Task: estimate the LAK result for Sb substituting for Te (next to 2 Cd, 1 Mg and 1 Zn) in Mg2CdZnTe4 (Cm) (1 in 16) (remark: doubtful: the moment doesn't fit the electron count, so bands are partly filled on this k-mesh).
Answer: total spin magnetic moment of the cell 0.760 μ_B and maximum local spin moment 0.187 μ_B

Task: estimate the DFT-PBEsol result for a substitutional Bi impurity at the Mn site in MnZn2WO6 (R3, No. 146) (1 in 4) (remark: not the ground state; doubtful: the moment doesn't fit the electron count, so bands are partly filled on this k-mesh).
Answer: total spin magnetic moment of the cell 14.15 μ_B and maximum local spin moment 4.038 μ_B

Q: What does DFT (r2SCAN) give for a substitutional Nb impurity at the Sb site (6-fold site) in Sb4Te3 (R-3m, No. 166) (1 in 28) (remark: doubtful: the moment doesn't fit the electron count, so bands are partly filled on this k-mesh)?
A: The total spin magnetic moment of the cell is 2.5 μ_B and the maximum local spin moment is 1.723 μ_B.

Q: What does rVV10 give for a neutral H monovacancy (site 3 of 3) in MnC6N6H8O2 (C2/m, No. 12) (46-atom cell)?
A: The total spin magnetic moment of the cell is 11 μ_B and the maximum local spin moment is 4.295 μ_B.

Task: estimate the DFT (r2SCAN) result for a substitutional W impurity at the vanadium site in tetragonal zircon bismuth orthovanadate (12.5% W).
Answer: total spin magnetic moment of the cell 1 μ_B and maximum local spin moment 0.718 μ_B

Task: estimate the HISS result for a substitutional vanadium impurity at the W site in WMoSTe3 (Cm, No. 8) (1 in 4) (remark: doubtful).
Answer: total spin magnetic moment of the cell 1 μ_B and maximum local spin moment 1.575 μ_B

Q: What does r²SCAN+rVV10 give for a substitutional vanadium impurity at the Sn site in stannite-type Cu2HgSnTe4 (1 in 4) (remark: doubtful: the moment doesn't fit the electron count, so bands are partly filled on this k-mesh)?
A: The total spin magnetic moment of the cell is 1.832 μ_B and the maximum local spin moment is 2.077 μ_B.

Q: What does MGGAC give for a substitutional Cr impurity at the Ge site in CuInGeO4 (Cc, No. 9) (1 in 4)?
A: The total spin magnetic moment of the cell is 1.996 μ_B.

Q: What does DFT (r2SCAN) give for a substitutional Ti impurity at the W site in monoclinic zinc tungstate (1 in 4)?
A: The total spin magnetic moment of the cell is 2 μ_B and the maximum local spin moment is 0.353 μ_B.

Task: estimate the DFT-PBEsol result for a substitutional Ge impurity at the Te site in NiAs-type magnesium telluride (2.78% Ge) (remark: doubtful: the moment doesn't fit the electron count, so bands are partly filled on this k-mesh).
Answer: total spin magnetic moment of the cell 1.495 μ_B and maximum local spin moment 0.435 μ_B

Task: estimate the DFT-PBEsol result for a substitutional Er impurity at the Ga site (next to 4 P) in Ga8P3As3Sb2 (Amm2, No. 38) (1 in 16) (remark: doubtful).
Answer: total spin magnetic moment of the cell 2.658 μ_B and maximum local spin moment 2.598 μ_B

Task: estimate the DFT-PBEsol result for a neutral I monovacancy in EuBrI (Pnma, No. 62) (24-atom cell).
Answer: total spin magnetic moment of the cell 57 μ_B and maximum local spin moment 6.962 μ_B

Q: What does DFT (r2SCAN) give for a neutral Rb monovacancy in RbK3Au2Sb2 (Pm, No. 6) (32-atom cell) (remark: doubtful)?
A: The total spin magnetic moment of the cell is 0.498 μ_B and the maximum local spin moment is 0.038 μ_B.

Task: estimate the BEEF-vdW result for a substitutional P impurity at the S site (site 2 of 2) in In5GaSe4S2 (P3m1, No. 156) (1 in 6) (remark: doubtful: the moment doesn't fit the electron count, so bands are partly filled on this k-mesh).
Answer: total spin magnetic moment of the cell 0.878 μ_B and maximum local spin moment 0.180 μ_B

Task: estimate the hybrid DFT (HSE06) result for a substitutional Ag impurity at the Zn site (site 3 of 4) in BeZn4S3Te2 (R3m, No. 160) (25% Ag) (remark: doubtful: a missing or small moment may come from starting with too little spin, or none).
Answer: total spin magnetic moment of the cell 0.000 μ_B and maximum local spin moment 0.000 μ_B

Q: What does r²SCAN+D3(BJ) give for a neutral Ta-on-Ru antisite in MgTaRuIr (F-43m) (32-atom cell) (remark: doubtful: the moment doesn't fit the electron count, so bands are partly filled on this k-mesh)?
A: The total spin magnetic moment of the cell is 2.333 μ_B and the maximum local spin moment is 1.067 μ_B.